First-principles data

According to PBEsol, B2 cadmium oxide has a D(E) averaged from about 0.2 eV below to about 0.2 eV above EF of 0.318 states/eV per atom, an average Fermi velocity of 1.536 10⁵ m/s and an energy difference ΔE with respect to the zincblende phase of 307.5 meV/atom.
At the LDA level, In₂AlP₃ (Cm, No. 8) shows a D(E) averaged from about 0.2 eV below to about 0.2 eV above EF of 0.353 states/eV per atom.
According to LDA, ScAgGa (P6̄m2, No. 187) has a D(E) averaged from about 0.2 eV below to about 0.2 eV above EF of 0.702 states/eV per atom and an average Fermi velocity of 4.466 10⁵ m/s.
At the HSEsol level, Nb4N5 (I4/m) (+1.5% uniaxial strain along [100], other dimensions held) shows a D(E) averaged from about 0.2 eV below to about 0.2 eV above EF of 0.157 states/eV per atom, an E(ε) − E(0) of 4.535 meV/atom and a σ_uniaxial (tensile > 0) of 8.648 GPa.
At the HSEsol level, RuSi₂ (I4/mcm, No. 140) shows a D(E) averaged from about 0.2 eV below to about 0.2 eV above EF of 0.337 states/eV per atom.
According to HSE06, Co₂Al₃ (I4/mmm, No. 139) has a D(E) averaged from about 0.2 eV below to about 0.2 eV above EF of 0.201 states/eV per atom, a spin polarisation near the Fermi level of 32.40 %, a Hill shear modulus of 88.42 GPa, a VRH-averaged elastic modulus E of 221.3 GPa, a C11 of 242.3 GPa and a C12 of 113.5 GPa.
According to r²SCAN, Co₂ZnSn (Fm3̄m, No. 225) (+2.4% biaxial strain in the (110) plane, other dimensions held) has a D(E) averaged from about 0.2 eV below to about 0.2 eV above EF of 0.576 states/eV per atom, an average Fermi velocity of 5.227 10⁵ m/s, a spin polarisation near the Fermi level of -19.19 %, a maximum spin magnetic moment on a single atom of 0.861 Bohr magnetons, an E(ε) − E(0) of 15.89 meV/atom and an average in-plane stress (tensile positive) of 7.344 GPa.
According to LDA, rock-salt niobium carbide (Fm3̄m, No. 225) (-1% biaxial strain in the (110) plane) has a D(E) averaged from about 0.2 eV below to about 0.2 eV above EF of 0.358 states/eV per atom, an average Fermi velocity of 8.111 10⁵ m/s, a ħω_p (directional average) of 7.566 eV, a direction-averaged ρλ of 7.085 10⁻¹⁶ Ω m², an E(ε) − E(0) of 4.586 meV/atom and an average in-plane stress (tensile positive) of -6.697 GPa.
At the r²SCAN level, AuAs (Imma, No. 74) (on the lattice of AuP) shows a D(E) averaged from about 0.2 eV below to about 0.2 eV above EF of 0.014 states/eV per atom.
According to r²SCAN+SOC, Ag2CuGeS4 (I-4) has a D(E) averaged from about 0.2 eV below to about 0.2 eV above EF of 0.724 states/eV per atom.
According to HSE06, LaYCu2Ga2 (P-3m1) has a D(E) averaged from about 0.2 eV below to about 0.2 eV above EF of 0.542 states/eV per atom.
At the PBEsol level, La₂Ag₃Si (Pmm2, No. 25) shows a D(E) averaged from about 0.2 eV below to about 0.2 eV above EF of 0.674 states/eV per atom, a Hill shear modulus of 26.13 GPa, a VRH-averaged elastic modulus E of 69.66 GPa, a ħω_p (directional average) of 3.135 eV, a direction-averaged ρλ of 19.53 10⁻¹⁶ Ω m² and a Voigt-Reuss-Hill Poisson ratio ν_VRH of 0.333.
At the revTPSS level, HfRhPt (P6₃/mmc, No. 194) shows a D(E) averaged from about 0.2 eV below to about 0.2 eV above EF of 0.594 states/eV per atom.
At the vdW-DF3-opt1 level, TaMoVCrC₂ (P4mm, No. 99) shows a D(E) averaged from about 0.2 eV below to about 0.2 eV above EF of 0.524 states/eV per atom.
At the r²SCAN level, Nb₂WZn (P4/mmm, No. 123) shows a D(E) averaged from about 0.2 eV below to about 0.2 eV above EF of 0.386 states/eV per atom and an average Fermi velocity of 4.055 10⁵ m/s.
At the r²SCAN level, Heusler MnPd₂Ge (Fm3̄m, No. 225) shows a D(E) averaged from about 0.2 eV below to about 0.2 eV above EF of 0.418 states/eV per atom, an average Fermi velocity of 7.151 10⁵ m/s, a spin polarisation near the Fermi level of -4.05 % and a maximum spin magnetic moment on a single atom of 4.199 Bohr magnetons.
At the LDA level, SrCuGa₂Sn (Imm2, No. 44) shows a D(E) averaged from about 0.2 eV below to about 0.2 eV above EF of 0.357 states/eV per atom.
According to PBEsol, W₃Ir (Pm3̄n, No. 223) (on the lattice of Cr3Ir) has a D(E) averaged from about 0.2 eV below to about 0.2 eV above EF of 0.695 states/eV per atom.
At the PBEsol level, FePt₂Pd (P4/mmm, No. 123) (remark: not the ground state) shows a D(E) averaged from about 0.2 eV below to about 0.2 eV above EF of 0.963 states/eV per atom, an average Fermi velocity of 4.241 10⁵ m/s, a spin polarisation near the Fermi level of 2.88 %, a Hill shear modulus of 89.97 GPa, a VRH-averaged elastic modulus E of 238.9 GPa and a C11 of 423.5 GPa.
According to rev-vdW-DF2, Pt3Cd (Cmmm) has a D(E) averaged from about 0.2 eV below to about 0.2 eV above EF of 0.794 states/eV per atom and an average Fermi velocity of 4.724 10⁵ m/s.
At the SG4 level, V₂AuCu (P4/mmm, No. 123) shows a D(E) averaged from about 0.2 eV below to about 0.2 eV above EF of 1.096 states/eV per atom and an average Fermi velocity of 3.049 10⁵ m/s.
According to rSCAN, Sr₂TiAlO₆ (Fm3̄m, No. 225) has a D(E) averaged from about 0.2 eV below to about 0.2 eV above EF of 0.435 states/eV per atom.
At the LDA level, CaLa₂Ga₃ (P4/mmm, No. 123) shows a D(E) averaged from about 0.2 eV below to about 0.2 eV above EF of 0.774 states/eV per atom.
At the optB86b-vdW level, TiNiPd₂ (P4/mmm, No. 123) shows a D(E) averaged from about 0.2 eV below to about 0.2 eV above EF of 0.561 states/eV per atom and an average Fermi velocity of 1.984 10⁵ m/s.